At the r2SCAN+rVV10 level, an isolated slab with 6 metal-atom layers built from bulk ferroelectric Pca21 ZrO$_{2}$ in the (001) orientation (polar axis along c, 2 H$_{2}$O adsorbed on each surface and 1 H⁺ transferred from the positive to the negative surface per 27 Å² cell) (remark: not checked against measurements) shows a surface energy per unit area (mean of both faces, relative to the crystal and free H2O at 0 K) of -0.20 J/m², a total energy referenced to the bulk monoclinic (P21/c) crystal and isolated H$_{2}$O molecules at T = 0 K of -19.3 meV per cation and an energy of the parent bulk crystal relative to the bulk monoclinic (P21/c) phase of 34.8 meV per cation.

At the HSE06 on r2SCAN+rVV10 geometries level, a free-standing (011) film of 8 cation layers cut from monoclinic (P21/c) HfO2 (at +1.5% biaxial strain, bare) (remark: not checked against measurements) shows a surface energy per unit area (mean of both faces, relative to the equally strained crystal) of 1.54 J/m², an E − E$_{bulk}$(monoclinic P21/c, unstrained) of 470.8 meV per cation, an E$_{rel}$ of the parent bulk at equal strain (ref. unstrained bulk m-phase, P21/c) of 9.4 meV per cation and a vacuum-level difference ΔE$_{vac}$ between the two sides (absolute value) of 0.00 eV.

According to LDA on r2SCAN+rVV10 geometries, an isolated slab with 6 metal-atom layers built from bulk ferroelectric Pca21 Hf$_{0.5}$Zr$_{0.5}$O$_{2}$ in the (001) orientation ([001] polar axis, Hf and Zr on alternating atomic planes, coverage per 26 Å² of 1 NH$_{2}$⁻ (positive face) and 1 H⁺ (negative face)) (remark: not checked against measurements) has a surface energy per unit area (mean of both faces, relative to the crystal and free NH3 at 0 K) of 1.48 J/m², a total energy referenced to the bulk monoclinic (P21/c) crystal and isolated NH$_{3}$ molecules at T = 0 K of 449.7 meV per cation and an energy of the parent bulk crystal relative to the bulk monoclinic (P21/c) phase of 43.9 meV per cation.